- TbLuCl6 [R-3]: r2SCAN+rVV10 (remark: 4f moments left out) magnetic moment 0.00 μB per atom
- Si with 5% Ge, doped with 10^16.1 cm⁻³ Ga, grown at 700 °C: VASP (PBEsol) log10 of the holes per cm³ 16.42, acceptor level 0.0348 eV
- Os3Pd/Os(0001) (ε = −1.5%, T = 25 °C, p = 1 Pa): RPBE lowest exchange energy with the second layer 1.22 eV, barrier of O + H 1.73 eV, barrier of OH + H 1.01 eV
- CuMgF4 [Cmmm]: r²SCAN largest atomic moment 0.80 μB, magnetisation 0.00 T, lead of parallel spins over the best other order -4 meV per magnetic atom
- NV⁻ in diamond (ε = (−2, 0, 0)%, [¹³C] = 3.5%): r2SCAN with core polarisation contact coupling a of ¹³C at C1 155 MHz
- W3B2 [Cmmm, No. 65]: r²SCAN density 16.53 g/cm³, energy above competing phases 22 meV/atom, states at Fermi level 0.39 per eV per atom
- cubic Laves phase SrIr2, (111)-oriented surface: r²SCAN surface energy 1.26 J/m²
- ThNi2Sn2 [P4/nmm, No. 129], (112)-oriented surface: r²SCAN adsorption energy of whole CH4 in r2SCAN -0.16 eV
- chalcopyrite CuBSe2 [I-42d, No. 122]: r²SCAN density 5.71 g/cm³, cohesive energy 3.97 eV/atom
- calcium polonide [F-43m, No. 216]: r2SCAN+rVV10 formation energy -1.31 eV per atom
- PrPt3P [P4/nmm, No. 129]: r²SCAN volume 18.2 Å³ per atom
- Rb2PdF4 [C2/m, No. 12]: HSE calculated least direct gap 4.53 eV